DFT results

DFT-HSE06 predicts that C on O's site next to Cl on O's site in beta-Ga2O3 (C2/m) (charge 0, spin 1/2, on the O site with 3 Ga at a mean 1.91 Å and the O site with 4 Ga at a mean 2.01 Å, about Cs symmetry, nucleus: O with 3 Ga at 1.83 to 1.96 Å, 2.98 Å from the atom with the most spin, mean of 2 alike) (remark: this charge is never the stable one) has an isotropic ¹⁷O hyperfine coupling a of -24.3 MHz, an axial ¹⁷O hyperfine coupling b (A∥ = a + 2b) of -6.34 MHz, a quadrupole coupling eQVzz/h of ¹⁷O of 5.47 MHz, a field-gradient asymmetry η of 0.38, a net spin on the atom (in its Voronoi cell) of 0.037 electrons and a net s spin on the atom (in its PAW sphere) of 0.003 electrons.

r2SCAN on HSE06 geometries predicts that a V_O-Y_Al pair in sapphire (alumina) (charge +1, spin 1/2, about C1 symmetry, nucleus: O with 4 Al at 1.88 to 2.09 Å, 1.94 Å from the atom with the most spin) (remark: in a test radical the isotropic part was over 25% off the all-electron value) has an isotropic ¹⁷O hyperfine coupling a of -19.9 MHz and an axial ¹⁷O hyperfine coupling b (A∥ = a + 2b) of -4.29 MHz.

DD-PBE0 on HSE06 geometries gives Co on Hf's site in HfZrO4 (Pc) (polar orthorhombic phase, Hf and Zr in alternate (001) planes, charge +1, spin 1, about C1 symmetry, nucleus: O with 1 Co at 1.94 Å, 1 Hf at 2.07 Å and 1 Zr at 2.20 Å, 1.94 Å from the atom with the most spin) (remark: a lower, rearranged state exists; the ground state is unsure) an isotropic ¹⁷O hyperfine coupling a of -7.99 MHz, an axial ¹⁷O hyperfine coupling b (A∥ = a + 2b) of -8.00 MHz, a quadrupole coupling eQVzz/h of ¹⁷O of -6.41 MHz and a net spin on the atom (in its Voronoi cell) of 0.040 electrons.

DFT-HSE06 gives a Hᵢ-N_O pair in α-quartz germanium dioxide (charge +1, spin 1/2, about C1 symmetry, nucleus: O with 2 Ge at 1.74 to 1.75 Å, 3.27 Å from the atom with the most spin) an isotropic ¹⁷O hyperfine coupling a of -3.35 MHz, an axial ¹⁷O hyperfine coupling b (A∥ = a + 2b) of -1.49 MHz, a quadrupole coupling eQVzz/h of ¹⁷O of -7.31 MHz, a field-gradient asymmetry η of 0.67, a net spin on the atom (in its Voronoi cell) of 0.008 electrons and a net p spin on the atom (in its PAW sphere) of 0.006 electrons.

r2SCAN on HSE06 geometries gives N on O's site next to a vacancy of Mg in MgO (Fm-3m) (charge +1, spin 1, about Cs symmetry, nucleus: O with 5 Mg at 1.98 to 2.07 Å, 2.54 Å from the atom with the most spin, mean of 2 alike) (remark: in a test radical the isotropic part was over 25% off the all-electron value) an isotropic ¹⁷O hyperfine coupling a of -10.8 MHz and an axial ¹⁷O hyperfine coupling b (A∥ = a + 2b) of -5.65 MHz.

PBEsol on HSE06 geometries gives the Zn_La defect in hexagonal lanthanum oxide (P3̄m1) (charge -2, spin 1/2, about Cs symmetry, nucleus: O with 5 La at 2.38 to 2.90 Å, 3.13 Å from the atom with the most spin, mean of 3 alike) (remark: this charge is never the stable one) an isotropic ¹⁷O hyperfine coupling a of -18.7 MHz, an axial ¹⁷O hyperfine coupling b (A∥ = a + 2b) of -3.50 MHz, a quadrupole coupling eQVzz/h of ¹⁷O of 1.28 MHz and a net spin on the atom (in its Voronoi cell) of 0.042 electrons.

DD-PBE0 on HSE06 geometries predicts that a P_Si-P_Si pair in disilicon dinitride oxide (Cmc2₁) (charge -1, spin 1/2, about C1 symmetry, nucleus: O with 1 P at 1.62 Å and 1 Si at 1.64 Å, 1.62 Å from the atom with the most spin) (remark: this charge is never the stable one) has an isotropic ¹⁷O hyperfine coupling a of -16.4 MHz, an axial ¹⁷O hyperfine coupling b (A∥ = a + 2b) of -13.9 MHz, a quadrupole coupling eQVzz/h of ¹⁷O of -5.59 MHz and a net spin on the atom (in its Voronoi cell) of 0.087 electrons.

r2SCAN on HSE06 geometries gives a Ti_Hf-N_O pair in hafnium oxide (Pca2₁) (charge 0, spin 1/2, on the O site with 3 Hf at a mean 2.10 Å, about C1 symmetry, nucleus: O with 3 Hf at 2.11 to 2.21 Å and 1 Ti at 2.28 Å, 2.68 Å from the atom with the most spin) (remark: this charge is never the stable one; the electron may be partly the host's own; in a test radical the isotropic part was over 25% off the all-electron value) an isotropic ¹⁷O hyperfine coupling a of -20.0 MHz and an axial ¹⁷O hyperfine coupling b (A∥ = a + 2b) of -6.51 MHz.

PBEsol on HSE06 geometries predicts that the Mn_Ti defect in anatase (titanium dioxide) (charge -2, spin 5/2, about D2d symmetry, nucleus: O with 2 Ti at 1.83 to 1.91 Å and 1 Mn at 2.05 Å, 2.05 Å from the atom with the most spin, mean of 4 alike) has an isotropic ¹⁷O hyperfine coupling a of -8.70 MHz, an axial ¹⁷O hyperfine coupling b (A∥ = a + 2b) of -0.78 MHz, a quadrupole coupling eQVzz/h of ¹⁷O of -0.99 MHz and a net spin on the atom (in its Voronoi cell) of 0.046 electrons.

r2SCAN on HSE06 geometries gives Ge on Zr's site next to Nb on Zr's site in monoclinic ZrO2 (P21/c) (charge 0, spin 1/2, about C1 symmetry, nucleus: O with 1 Ge at 1.84 Å and 2 Zr at 2.07 to 2.17 Å, 1.84 Å from the atom with the most spin) (remark: this charge is never the stable one; in a test radical the isotropic part was over 25% off the all-electron value) an isotropic ¹⁷O hyperfine coupling a of -52.3 MHz and an axial ¹⁷O hyperfine coupling b (A∥ = a + 2b) of -13.7 MHz.

DFT-HSE06 predicts that the Irᵢ defect in alpha-quartz silica (charge +2, spin 1/2, about C1 symmetry, nucleus: O with 2 Si at 1.68 Å and 1 Ir at 2.01 Å, 2.01 Å from the atom with the most spin) has an isotropic ¹⁷O hyperfine coupling a of -2.39 MHz, an axial ¹⁷O hyperfine coupling b (A∥ = a + 2b) of -2.21 MHz, a quadrupole coupling eQVzz/h of ¹⁷O of 6.66 MHz, a field-gradient asymmetry η of 0.22, a net spin on the atom (in its Voronoi cell) of 0.016 electrons and a net p spin on the atom (in its PAW sphere) of 0.002 electrons.

DFT-HSE06 gives a Hᵢ-Al_Si pair in zircon-type hafnium silicate (charge +1, spin 1/2, about C1 symmetry, nucleus: O with 1 Al at 1.81 Å and 2 Hf at 2.20 to 2.33 Å, with the most spin) an isotropic ¹⁷O hyperfine coupling a of -48.9 MHz, an axial ¹⁷O hyperfine coupling b (A∥ = a + 2b) of -125 MHz, a quadrupole coupling eQVzz/h of ¹⁷O of -14.3 MHz, a field-gradient asymmetry η of 0.18, a net spin on the atom (in its Voronoi cell) of 0.834 electrons and a net s spin on the atom (in its PAW sphere) of 0.012 electrons.

PBEsol on HSE06 geometries predicts that a V_Sn-Nb_Sn pair in rutile tin dioxide (charge -2, spin 1/2, about C1 symmetry, nucleus: O with 2 Sn at 2.06 to 2.10 Å, with the most spin) has an isotropic ¹⁷O hyperfine coupling a of -23.3 MHz, an axial ¹⁷O hyperfine coupling b (A∥ = a + 2b) of -95.7 MHz, a quadrupole coupling eQVzz/h of ¹⁷O of -8.46 MHz and a net spin on the atom (in its Voronoi cell) of 0.663 electrons.

DFT-HSE06 predicts that N on O's site next to Ti on In's site in bixbyite In2O3 (Ia-3) (charge +3, spin 1/2, on the In site with 6 O at a mean 2.19 Å, about C1 symmetry, nucleus: O with 1 N at 1.34 Å and 1 Ti at 1.98 Å, 1.34 Å from the atom with the most spin) has an isotropic ¹⁷O hyperfine coupling a of -27.3 MHz, an axial ¹⁷O hyperfine coupling b (A∥ = a + 2b) of -47.0 MHz, a quadrupole coupling eQVzz/h of ¹⁷O of -9.32 MHz, a field-gradient asymmetry η of 0.46, a net spin on the atom (in its Voronoi cell) of 0.270 electrons and a net s spin on the atom (in its PAW sphere) of 0.005 electrons.

DFT-HSE06 predicts that a Hᵢ-Mg_Ti pair in tetragonal strontium titanate (I4/mcm) (charge 0, spin 1/2, about C1 symmetry, nucleus: O with 1 Ti at 2.02 Å, 1 Mg at 2.05 Å and 3 Sr at 2.77 to 2.81 Å, with the most spin) (remark: this charge is never the stable one; some of the distortion may be the host's own) has an isotropic ¹⁷O hyperfine coupling a of -38.8 MHz, an axial ¹⁷O hyperfine coupling b (A∥ = a + 2b) of -112 MHz, a quadrupole coupling eQVzz/h of ¹⁷O of -13.8 MHz, a field-gradient asymmetry η of 0.11, a net spin on the atom (in its Voronoi cell) of 0.754 electrons and a net s spin on the atom (in its PAW sphere) of 0.010 electrons.

DFT-HSE06 gives S on O's site next to a vacancy of O in wurtzite ZnO (P63mc) (charge +1, spin 1/2, about Cs symmetry, nucleus: O with 4 Zn at 1.93 to 1.99 Å, 3.49 Å from the atom with the most spin, mean of 2 alike) (remark: this charge is never the stable one) an isotropic ¹⁷O hyperfine coupling a of -21.5 MHz, an axial ¹⁷O hyperfine coupling b (A∥ = a + 2b) of -5.41 MHz, a quadrupole coupling eQVzz/h of ¹⁷O of -0.93 MHz, a field-gradient asymmetry η of 0.44, a net spin on the atom (in its Voronoi cell) of 0.035 electrons and a net s spin on the atom (in its PAW sphere) of 0.003 electrons.